Computed values

Q: What does LAK on r2SCAN geometries give for an O atom (bonded to 1 In, 1 Ga and 1 Zn at 1.82 to 2.10 Å) (the higher in coupling of 2 such) in low-density amorphous InGaZnO4 (4.75 g/cm³) (defect-free, quenched sample 8) (remark: such values missed their lab check; a learned potential made the glass)?
A: The oxygen-17 quadrupolar coupling C_Q is 5.50 MHz.

Task: estimate the a collision-limit estimate on CCSD(T)//PBE0-D3(BJ) result for the gas-phase reaction GaH2Cl → GaHCl + H (remark: not checked against measurements).
Answer: log10 of an upper bound on the high-pressure rate constant in s⁻¹ at 200 °C -19.9, log10 of an upper bound on the high-pressure rate constant in s⁻¹ at 300 °C -13.4 and log10 of an upper bound on the high-pressure rate constant in s⁻¹ at 400 °C -8.9

Q: What does PBE0-D3(BJ)//ωB97X-D3(BJ) give for the gas-phase dissociative ionization e⁻ + PCl2(NHtBu) → PCl2 + NHtBu⁺ (rearranged) + 2 e⁻ (remark: not checked against measurements)?
A: The thermochemical threshold at 0 K is 8.13 eV.

Q: What does r2SCAN ΔSCF give for the point defect Mg_Si in diamond cubic Si (charge -2, atom: Si with 3 Si at 2.32 Å and 1 Mg at 2.50 Å, 2.5 Å from the defect) (remark: such values missed their lab check; one k-point can split like atoms by about 0.3 eV; the frozen core may make Si's shifts 10 to 20% too large)?
A: The ΔBE(Si 2p) vs. defect-free bulk is -1.58 eV, the Si 2p initial-state CLS vs. defect-free bulk is -1.55 eV and the final-state relaxation contribution to the Si 2p BE shift from the perfect-lattice value is -0.03 eV.

Q: What does harmonic transition-state theory on rev-vdW-DF2 give for the reaction Ru(C6H6)(chd)* → Ru(cyclo[CCHCHCHCHCH])(chd)* + H* on Ru(0001) (chd: 1,3-cyclohexadiene) (remark: this method missed its lab check on barriers)?
A: The log10 of the forward rate coefficient in s⁻¹ at 200 °C is 6.7, the log10 of the forward rate coefficient in s⁻¹ at 300 °C is 7.8, the log10 of the forward rate coefficient in s⁻¹ at 400 °C is 8.6, the log10 of the reverse reaction rate per site in s⁻¹ at unit coverages and 300 °C is -14.5 and the log10 of the reactive sticking probability at 300 °C is 0.0.

Q: What does r2SCAN+rVV10 give for initially bare Mo(110), after adsorbing 21.5 F per nm² (0.84 nm² cell) (remark: a rebuilt layer, which a real surface needn't reach; from a provisional projection)?
A: The mean F-Mo ICOHP for added F bonded to 2 Mo is -2.92 eV and the avg. F-Mo bond order from ICOBI, added F on 2 Mo is 0.32.

Task: estimate the harmonic transition-state theory on optB88-vdW//rev-vdW-DF2 result for the reaction Mo(N(CH3)2)3(NH)* → Mo(N(CH3)2)3* + NH* on Mo/N-terminated β-Mo2N(001) (remark: the same calculation in rev-vdW-DF2 missed its lab check on barriers).
Answer: log10 of the forward rate coefficient in s⁻¹ at 200 °C 1.9, log10 of the forward rate coefficient in s⁻¹ at 300 °C 3.9, log10 of the forward rate coefficient in s⁻¹ at 400 °C 5.3 and log10 of the reverse reaction rate per site in s⁻¹ at unit coverages and 300 °C 1.8

Task: estimate the HSE06-D3(BJ)//r2SCAN+rVV10 result for the ligand transfer F* + SiCl4 → Cl* + SiFCl3, which hands Cl to a top Zr atom (originally bonded to 6 F) on β-ZrF4 (-111) surface (1.80 nm² cell) (remark: r2SCAN+rVV10 missed its lab check on barriers).
Answer: energy barrier from the adsorbed state 1.03 eV, transition state energy with respect to the separated reactants 0.45 eV, energy barrier of the back reaction from the adsorbed products 1.13 eV and overall barrier including desorption (largest rise from any state to a later one) 1.03 eV

Q: What does B2GP-PLYP-D3(BJ)//ωB97X-D3(BJ) give for dissociative electron capture by gaseous SnH3 to give SnH2 + H⁻ (remark: not checked against measurements)?
A: The thermochemical threshold at 0 K is 1.43 eV.

Q: What does r²SCAN give for the point defect Fe_Ge in GeSi3 (space group P-4m2) (an ordered alloy)?
A: The shortest Fe–Si separation, defect charge 0 is 2.24 Å, the off-center displacement of Fe (charge state 0) is 0.05 Å, the shortest Fe–Si separation, defect charge -1 is 2.24 Å and the off-center displacement of Fe (charge state -1) is 0.04 Å.

Task: estimate the r2SCAN+rVV10 result for initially bare (110)-oriented InP after a surface uptake of 8.2 × 10¹⁴ HF/cm² (1.47 nm² cell) (remark: a rebuilt layer, which a real surface needn't reach; this method missed its lab check on level shifts).
Answer: surface-modification-induced change in vacuum level relative to the electrostatic potential at the slab center 0.28 eV

Q: What does r2SCAN on r2SCAN+rVV10 geometries give for an unsupported (011) nanosheet comprising 8 cationic layers of m-HfO2 (P21/c) (with 1 HF taken up on each face per 37 Å² cell) (remark: not checked against measurements)?
A: The surface energy (mean of both faces, relative to the crystal and free HF at 0 K) is 0.46 J/m2, the energy measured from the monoclinic (P21/c) bulk and a reservoir of free HF at 0 K is 134.4 meV per cation and the ΔE per adsorbed HF with respect to the clean film (negative when adsorption is favored) is -3.000 eV.

Q: What does HSE06 give for an H-occupied O vacancy in amorphous In-Zn oxide with In:Zn = 1:1 (mean over 4 sites with 1 In + 3 Zn around the site) (remark: a learned potential made the glass; not checked against measurements; leaves out levels buried in the valence band; some of its traps are shallow in r2SCAN, and may ionise in a larger cell)?
A: The occupied Kohn–Sham defect level relative to the CBM, q = -1 is -0.44 eV.

Q: What does r2SCAN ΔSCF on HSE06 geometries give for a Si atom (bonded to 3 O at 1.62 to 1.66 Å and 1 Si at 2.53 Å; 1.3 Å from the defect's centre; 2.2 Å into the amorphous SiO2 from the interface) at an O vacancy (charge 0; 2.5 Å into the amorphous SiO2 from the interface) in a stack of SiO2/Si(001) (model 2) (remark: atoms' shifts narrowly missed their lab check; one small model of the interface; the frozen core made Si's shifts 12% too large in test molecules; includes this model's interface dipole)?
A: The binding-energy shift of the Si 2p photoemission line from its mean position in the defect-free Si interior is 3.46 eV.

Task: estimate the r²SCAN result for Rh (space group Fm-3m) (in shear on (111) along [-1-12], other stresses relaxed) (remark: not checked against measurements).
Answer: engineering shear strain at peak shear stress 21 %

Q: What does r²SCAN give for an O atom (bonded to 4 Zn at 1.96 to 2.10 Å) in amorphous gallium zinc oxide with an atomic Ga:Zn ratio of 1:5 (defect-free, quenched sample 2) (remark: such values missed their lab check; a learned potential made the glass)?
A: The oxygen-17 quadrupolar coupling C_Q is 5.17 MHz and the quadrupolar asymmetry parameter ηQ is 0.37.

Task: estimate the rev-vdW-DF2 result for In substitutional at the Se site of freestanding single-layer 2H-WSe2.
Answer: preferred charge state when the Fermi level lies at the middle of the band gap 0.00 e

Task: estimate the optB88-vdW//rev-vdW-DF2 result for ring-closed C(CH2CH3)CH2CH2CH2CH adsorbed on the aluminum-terminated (100) face of RuAl (remark: the same calculation in rev-vdW-DF2 missed its lab check on binding energies).
Answer: adsorption free energy in the harmonic approximation at 200 °C and 10 Pa 0.23 eV, adsorption free energy in the harmonic approximation at 300 °C and 10 Pa 0.52 eV and adsorption free energy in the harmonic approximation at 400 °C and 10 Pa 0.80 eV

Task: estimate the r2SCAN+rVV10 result for the removal of one surface atom as NO(g) on TiN(100) surface carrying 1.4 adsorbed oxygen atoms per nm², with no adsorbates beforehand (0.71 nm² cell) (remark: not checked against measurements; a rebuilt layer, which a real surface needn't reach; an upper bound).
Answer: ΔE_removal at the most favorable site found, with any ligands drawn from the surface 7.50 eV

Q: What does r²SCAN give for the Ni-doped Σ7 (321)[-111] symmetric tilt grain boundary of bcc W (substituting for W, 2.66 solute atoms per nm²) (remark: the solute changed the boundary's structure)?
A: The shortest nickel-tungsten distance is 2.44 Å, the q_Bader(Ni solute) is -0.57 e and the solute-induced expansion normal to the boundary (relative to the clean boundary) is -0.22 Å.

Task: estimate the LAK on r2SCAN geometries result for an O atom (bonded to 2 In, 1 Ga and 1 Zn; 2.65 Å from the defect) at interstitial H (charge -1; as H on metal; nearest metals Zn at 1.5 Å, In at 2.0 Å, In at 3.3 Å, Zn at 3.6 Å and In at 3.7 Å) in amorphous In-Ga-Zn oxide (In:Ga:Zn = 1:1:2) (remark: such values missed their lab check; a learned potential made the glass; usually not the lowest form at this charge; includes a lasting rearrangement of the glass).
Answer: oxygen-17 quadrupolar coupling C_Q 3.29 MHz

Q: What does HSE06 (relaxed in HSE06) give for a substitutional fluorine impurity (F_O) in amorphous In-Ga-Zn-O of composition In:Ga:Zn = 3:2:1 (remark: a learned potential made the glass; not checked against measurements)?
A: The SD over sites of the energy of incorporation from ½F2 into an existing oxygen vacancy (charge 0 before, +1 after, Fermi level at the conduction band edge) is 0.32 eV and the SD over sites of the energy of incorporation from ½F2 into an existing oxygen vacancy (charge +2 before, +1 after, Fermi level at the conduction band edge) is 0.32 eV.

Task: estimate the transition-state theory on r2SCAN+rVV10 result for the reaction SiMe2(NMe2)2 → SiMe2(NMe2)* + NMe2* (SiMe2(NMe2)2 = bis(dimethylamino)dimethylsilane) on a-MoO3 surface (4.1 OH nm⁻²) representing the native oxide of molybdenum (1.46 nm² cell, gas at 10 Pa) (remark: this method missed its lab check on sticking probabilities; a structure isn't fully relaxed; an electron probably moves on adsorption; one patch of a glass that a learned potential made; the adsorbed molecule is an ion; the product can fall back, so it assumes a further step that takes 1 s; with estimated vibrations).
Answer: log10 of the net turnover frequency in s⁻¹ at 150 °C, neglecting competing reactions -3.2, log10 of the net turnover frequency in s⁻¹ at 250 °C, neglecting competing reactions -2.9, log10 of the net turnover frequency in s⁻¹ at 350 °C, neglecting competing reactions -3.7 and log10 of the net turnover frequency in s⁻¹ at 450 °C, neglecting competing reactions -5.2

Task: estimate the optB88-vdW//rev-vdW-DF2 result for the reaction SiBrCl3* → SiCl3* + Br* on Si-terminated C54-TiSi2(111) (remark: not checked against measurements).
Answer: reaction energy for separately adsorbed reactants and products -0.83 eV

Task: estimate the HSE06 ΔSCF on r2SCAN geometries result for a Zn atom (neighbours O at 1.82 and 1.92 Å; H at 1.58 Å; nearest metal Zn at 2.78 Å; 1.58 Å from the defect) at interstitial H (charge -1; as H on metal; nearest metals Zn at 1.6 Å, Zn at 1.7 Å, Zn at 2.4 Å, Zn at 2.8 Å and Ga at 3.5 Å) in amorphous gallium zinc oxide with an atomic Ga:Zn ratio of 2:1 (remark: not checked against measurements; a learned potential made the glass; usually not the lowest form at this charge; includes a lasting rearrangement of the glass; without the cell's charged background, about 0.2 eV higher per unit of positive charge).
Answer: EB(Zn 2p) − ⟨EB(Zn 2p, defect-free film)⟩ 0.23 eV

Q: What does transition-state theory on HSE06-D3(BJ)//r2SCAN+rVV10 give for the reaction Mo(CO)6 → Mo(CO)5* + CO at a full inhibitor layer of CF3COOH (bound by CF3COOH + NH2* → C2O2F3* + NH3; 3.4 per nm²) on amorphous Si3N4 with 4.3×10¹⁴ cm⁻² NH2 and 4.3×10¹⁴ cm⁻² NH (1.16 nm² cell, gas at 10 Pa) (remark: not checked against measurements; from a constrained structure, not a true saddle; its edge-sharing tetrahedra may be unusually reactive; one patch of a glass that a learned potential made; the slab has a lower form; with estimated vibrations)?
A: The log10 of the surface reaction rate constant relative to the adsorbed state, k in s⁻¹, T = 250 °C is -6.8.

Task: estimate the r²SCAN result for Ir self-diffusion along the coincidence interface of Ir(111) with Al-terminated α-Al2O3(0001) (matched at 3:1 surface cells, rotated by 30°, Al2O3 strained by -1.1% and -1.1%) (remark: this method missed its lab check; an idealized interface; the cell's two interfaces act on each other across the thin layer).
Answer: activation energy Q for diffusion parallel to [-101], incl. any defect formation 3.29 eV, activation energy Q for diffusion parallel to [1-21], incl. any defect formation 3.29 eV and activation energy in the easiest direction minus the bulk value -1.03 eV

Task: estimate the HSE06 on r2SCAN geometries result for an O atom (bonded to 2 In and 1 Zn at 1.91 to 2.22 Å) in amorphous mixed oxide of indium, gallium and zinc in the atomic proportions 2:1:2 (defect-free, quenched sample 1) (remark: such values missed their lab check; a learned potential made the glass).
Answer: oxygen-17 quadrupolar coupling C_Q 3.34 MHz

Task: estimate the PBEsol ΔSCF on r2SCAN geometries result for the point defect Co_i in α-Al2O3 (space group R-3c) (charge +3, atom: Al with 6 O at 1.81 to 1.97 Å and 1 Co at 2.26 Å, 2.3 Å from the defect) (remark: such values missed their lab check, which had only other elements).
Answer: ΔBE(Al 2p) vs. defect-free bulk 1.26 eV

Task: estimate the r2SCAN+rVV10 on r2SCAN geometries result for an extra Ba atom in organosilicate glass (SiCOH) with two methyl groups to three Si (charge 0, mean over cells' lowest sites) (remark: not checked against measurements; the glass is a bond-switching model).
Answer: insertion energy relative to bulk Ba -0.28 eV and solution energy referenced to the isolated Ba atom -2.48 eV

Task: estimate the DD-r2SCAN result for the Be_Al–V_Al center in wurtzite AlN (net spin 1 μB at charge +1 and 0 μB at charge 0, in a metastable form at charge +1) (remark: the same atoms are lower as another defect; may be a broken-symmetry spin state; the spin is unsure).
Answer: (+1/0) level relative to the valence band maximum 1.11 eV and (+1/0) level's depth below the conduction band minimum 5.54 eV

Task: estimate the PBE0-D3(BJ) result for the gas-phase reaction TiCp(NEt2)3 → TiCp(NEt2)2 + NEt2 (remark: not checked against measurements).
Answer: BDE_298 243.1 kJ mol⁻¹ and reaction entropy change at 298 K, 1 bar 234 J/(mol K)